Task: estimate the harmonic transition-state theory on r2SCAN+rVV10//rev-vdW-DF2 result for the reaction CHCCHC* → 2 CHC* on Ir(100) (remark: the same calculation in rev-vdW-DF2 missed its lab check on barriers).
Answer: log10 kf(200 °C) in s⁻¹ -0.5, log10 kf(300 °C) in s⁻¹ 1.9, log10 kf(400 °C) in s⁻¹ 3.7 and log10 of the reverse rate constant in s⁻¹ at 300 °C, per site at unit coverages -2.1